Computed values

We ran r2SCAN+rVV10 shifted to the HSE06 gap on KTlBr2 [No. 123] and found that its direct absorption onset at α = 1 μm⁻¹ is 3.12 eV, its calculated E_onset − E_g is 0.06 eV, its direct absorption onset at α = 10 μm⁻¹ is 3.91 eV, its α at 589 nm (direct transitions only) is 0.00 per μm and its maximum theoretical PV efficiency for a 0.5-micrometer-thick absorber (direct absorption only) is 3.2 %.

When maricite NaFePO4 is calculated with r2SCAN+U shifted to the HSE06 gap, the direct absorption onset at α = 1 μm⁻¹ is 4.17 eV, the calculated E_onset − E_g is 0.26 eV, the direct absorption onset at α = 10 μm⁻¹ is 6.09 eV, the α at 589 nm (direct transitions only) is 0.00 per μm and the maximum theoretical PV efficiency for a 0.5-micrometer-thick absorber (direct absorption only) is 0.0 %.

We ran r2SCAN shifted to the HSE06 gap on RbBiZnF6 [No. 163] and found that its direct absorption onset at α = 1 μm⁻¹ is 6.20 eV, its calculated E_onset − E_g is 0.27 eV, its direct absorption onset at α = 10 μm⁻¹ is 6.40 eV, its α at 589 nm (direct transitions only) is 0.00 per μm and its maximum theoretical PV efficiency for a 0.5-micrometer-thick absorber (direct absorption only) is 0.0 %.

When C13H15NO2 [No. 2] is calculated with r2SCAN+rVV10 shifted to the HSE06 gap, the direct absorption onset at α = 1 μm⁻¹ is 4.06 eV, the calculated E_onset − E_g is 0.02 eV, the direct absorption onset at α = 10 μm⁻¹ is 4.10 eV, the α at 589 nm (direct transitions only) is 0.00 per μm and the maximum theoretical PV efficiency for a 0.5-micrometer-thick absorber (direct absorption only) is 0.0 %.

When RbY(TeO3)2 [Pnma] is calculated with r2SCAN shifted to the HSE06 gap, the direct absorption onset at α = 1 μm⁻¹ is 4.63 eV, the calculated E_onset − E_g is 0.34 eV, the direct absorption onset at α = 10 μm⁻¹ is 4.85 eV, the α at 589 nm (direct transitions only) is 0.00 per μm and the maximum theoretical PV efficiency for a 0.5-micrometer-thick absorber (direct absorption only) is 0.0 %.

When Na3Y3ZrS8 [R-3m] is calculated with r2SCAN shifted to the HSE06 gap, the direct absorption onset at α = 1 μm⁻¹ is 3.00 eV, the calculated E_onset − E_g is 0.20 eV, the direct absorption onset at α = 10 μm⁻¹ is 3.58 eV, the α at 589 nm (direct transitions only) is 0.00 per μm and the maximum theoretical PV efficiency for a 0.5-micrometer-thick absorber (direct absorption only) is 4.5 %.

We ran r2SCAN+rVV10 shifted to the HSE06 gap on NbOCl3 [No. 136] and found that its direct absorption onset at α = 1 μm⁻¹ is 3.72 eV, its calculated E_onset − E_g is 0.19 eV, its direct absorption onset at α = 10 μm⁻¹ is 3.99 eV, its α at 589 nm (direct transitions only) is 0.00 per μm and its maximum theoretical PV efficiency for a 0.5-micrometer-thick absorber (direct absorption only) is 0.5 %.

We ran r2SCAN shifted to the HSE06 gap on Ca2CdO3 [No. 71] and found that its direct absorption onset at α = 1 μm⁻¹ is 4.12 eV, its calculated E_onset − E_g is 0.54 eV, its direct absorption onset at α = 10 μm⁻¹ is 4.71 eV, its α at 589 nm (direct transitions only) is 0.00 per μm and its maximum theoretical PV efficiency for a 0.5-micrometer-thick absorber (direct absorption only) is 0.0 %.

We ran r2SCAN+rVV10 shifted to the HSE06 gap on C7H15BF3N3O3S [P-1] and found that its direct absorption onset at α = 1 μm⁻¹ is 6.16 eV, its calculated E_onset − E_g is 0.01 eV, its direct absorption onset at α = 10 μm⁻¹ is 6.17 eV, its α at 589 nm (direct transitions only) is 0.00 per μm and its maximum theoretical PV efficiency for a 0.5-micrometer-thick absorber (direct absorption only) is 0.0 %.

We ran r2SCAN+U shifted to the HSE06 gap on Li4PbCoO6 [No. 5] and found that its direct absorption onset at α = 1 μm⁻¹ is 3.10 eV, its calculated E_onset − E_g is 0.19 eV, its direct absorption onset at α = 10 μm⁻¹ is 3.29 eV, its α at 589 nm (direct transitions only) is 0.00 per μm and its maximum theoretical PV efficiency for a 0.5-micrometer-thick absorber (direct absorption only) is 3.4 %.

We ran r2SCAN+U+rVV10 shifted to the HSE06 gap on CrSiF6·4H2O [P21/c] and found that its direct absorption onset at α = 1 μm⁻¹ is 4.62 eV, its calculated E_onset − E_g is 0.05 eV, its direct absorption onset at α = 10 μm⁻¹ is 8.76 eV, its α at 589 nm (direct transitions only) is 0.00 per μm and its maximum theoretical PV efficiency for a 0.5-micrometer-thick absorber (direct absorption only) is 0.0 %.

When Pb3(AsO4)2 [No. 166] is calculated with r2SCAN shifted to the HSE06 gap + spin-orbit coupling, the direct absorption onset at α = 1 μm⁻¹ is 4.02 eV, the calculated E_onset − E_g is 0.14 eV, the direct absorption onset at α = 10 μm⁻¹ is 4.59 eV, the α at 589 nm (direct transitions only) is 0.00 per μm and the maximum theoretical PV efficiency for a 0.5-micrometer-thick absorber (direct absorption only) is 0.0 %.

We ran r2SCAN shifted to the HSE06 gap on Bi25GaO39 [No. 1] and found that its direct absorption onset at α = 1 μm⁻¹ is 3.77 eV, its calculated E_onset − E_g is 0.34 eV, its direct absorption onset at α = 10 μm⁻¹ is 4.01 eV, its α at 589 nm (direct transitions only) is 0.00 per μm and its maximum theoretical PV efficiency for a 0.5-micrometer-thick absorber (direct absorption only) is 0.4 %.

When Bi2BrF5 [No. 71] is calculated with r2SCAN shifted to the HSE06 gap + spin-orbit coupling, the direct absorption onset at α = 1 μm⁻¹ is 3.67 eV, the calculated E_onset − E_g is 0.02 eV, the direct absorption onset at α = 10 μm⁻¹ is 3.86 eV, the α at 589 nm (direct transitions only) is 0.00 per μm and the maximum theoretical PV efficiency for a 0.5-micrometer-thick absorber (direct absorption only) is 0.6 %.

We ran r2SCAN+rVV10 shifted to the HSE06 gap on Na2LiGaI4 [P2/m] and found that its direct absorption onset at α = 1 μm⁻¹ is 3.63 eV, its calculated E_onset − E_g is 0.15 eV, its direct absorption onset at α = 10 μm⁻¹ is 4.01 eV, its α at 589 nm (direct transitions only) is 0.00 per μm and its maximum theoretical PV efficiency for a 0.5-micrometer-thick absorber (direct absorption only) is 0.8 %.

When Rb2NaLiSe2 [Ibam] is calculated with r2SCAN+rVV10 shifted to the HSE06 gap, the direct absorption onset at α = 1 μm⁻¹ is 3.25 eV, the calculated E_onset − E_g is 0.10 eV, the direct absorption onset at α = 10 μm⁻¹ is 4.17 eV, the α at 589 nm (direct transitions only) is 0.00 per μm and the maximum theoretical PV efficiency for a 0.5-micrometer-thick absorber (direct absorption only) is 2.4 %.